First-principles data

CsPdI3 (C2/m)
functional: DFT-LDA
ΔEf: -1.06 eV/atom